First-principles data

[HSE06 hybrid DFT] ZrMo2O8 in C2/m: theoretical smallest direct gap = 4.37 eV